Computed values

| Compound | Symmetry | Method | R at λ = 450 nm [%] | R at λ = 550 nm [%] | R at λ = 633 nm [%] | R at λ = 650 nm [%] |
|---|---|---|---|---|---|---|
| Mg8IrGa2 | C2/m | r2SCAN meta-GGA | 67 | 65 | 66 | 66 |
| orthorhombic ScPdAu | Cmcm, #63 | r2SCAN meta-GGA | 45 | 39 | 47 | 50 |
| hexagonal HfZrTi | P-6m2, #187 | r2SCAN meta-GGA | 56 | 59 | 57 | 57 |
| orthorhombic VRh2Pt | Amm2, #38 | r2SCAN meta-GGA | 73 | 72 | 71 | 70 |
| orthorhombic Rb(O2)2 | Cmce, #64 | r2SCAN meta-GGA | 2 | 1 | 1 | 2 |
| tetragonal ScZrNi2Sb2 | I-42d, #122 | r2SCAN meta-GGA | 46 | 45 | 42 | 41 |
| monoclinic SrSbAs | P2_1/m, #11 | r2SCAN+rVV10 | 34 | 31 | 46 | 48 |
| CaPdSi | P213 | r2SCAN meta-GGA | 55 | 52 | 53 | 53 |